Simulation summary

| crystal | symmetry | theory | remark | result | experimental value |
|---|---|---|---|---|---|
| Ca2CuRuO6 | P21/c, no. 14 | HSE | - | ε_inf 10.9; optical refractive index 3.30; double refraction 0.233; reflectance R (hν < E_g) 0.286; optical polarizability 20.3 Å³ per formula unit | - |
| SrAgRhF6 | P312 | HSE | - | ε_inf 2.39; optical refractive index 1.54; double refraction 0.064; reflectance R (hν < E_g) 0.046; optical polarizability 10.8 Å³ per formula unit | - |
| Li3Ni2SbO6 | C2/m, no. 12 | r2SCAN+U and HSE06 | - | ε_inf 3.63; ε_0 − ε_∞ 11.0; optical refractive index 1.91; double refraction 0.191; reflectance R (hν < E_g) 0.097; optical polarizability 12.5 Å³ per formula unit | - |
| triclinic Ag2Mo2O7 | - | HSE | - | ε_inf 4.76; optical refractive index 2.18; double refraction 0.187; reflectance R (hν < E_g) 0.138; optical polarizability 19.4 Å³ per formula unit | - |
| AgZrO(PO4) | C2/c, no. 15 | r²SCAN | - | ε_inf 3.66; ε_0 − ε_∞ 16.9; optical refractive index 1.91; double refraction 0.143; reflectance R (hν < E_g) 0.098; optical polarizability 11.9 Å³ per formula unit | - |
| InGeMoO6 | P42nm, no. 102 | HSE | - | ε_inf 5.12; optical refractive index 2.26; double refraction 0.113; reflectance R (hν < E_g) 0.150; optical polarizability 13.7 Å³ per formula unit | - |
| rhombohedral GeSb2Te4 | - | r2SCAN and r2SCAN+rVV10 | - | ε_inf 43.2; optical refractive index 6.57; double refraction 1.681; reflectance R (hν < E_g) 0.542; optical polarizability 48.3 Å³ per formula unit; highest polar longitudinal optical phonon frequency 171 cm^-1 | GeSb2Te4 (rock salt, Fm-3m): refractive index = 3.6 (film, at 650 nm) |
| Sc2CrTeO8 | Cmmm, no. 65 | r2SCAN and HSE06 | - | ε_inf 4.85; ε_0 − ε_∞ 17.1; optical refractive index 2.20; double refraction 0.458; reflectance R (hν < E_g) 0.141; optical polarizability 18.1 Å³ per formula unit | - |
| Ca3TeO6 | P21/c, no. 14 | r²SCAN | - | ε_inf 3.43; ε_0 − ε_∞ 10.3; optical refractive index 1.85; double refraction 0.021; reflectance R (hν < E_g) 0.089; optical polarizability 13.9 Å³ per formula unit | - |
| tetragonal BiCoO3 | P4mm, no. 99 | r2SCAN+U and HSE06 | - | ε_inf 5.84; ε_0 − ε_∞ 37.6; optical refractive index 2.42; double refraction 0.065; reflectance R (hν < E_g) 0.172; optical polarizability 9.73 Å³ per formula unit | - |
| PbSe2 | C2/m, no. 12 | r2SCAN and r2SCAN+rVV10 | has imaginary modes | ε_inf 11.3; optical refractive index 3.36; double refraction 0.519; reflectance R (hν < E_g) 0.293; optical polarizability 16.6 Å³ per formula unit; highest polar longitudinal optical phonon frequency 146 cm^-1 | - |
| Sr2LaPtO6 | P21/c, no. 14 | HSE | - | ε_inf 5.99; optical refractive index 2.45; double refraction 0.302; reflectance R (hν < E_g) 0.176; optical polarizability 22.1 Å³ per formula unit | - |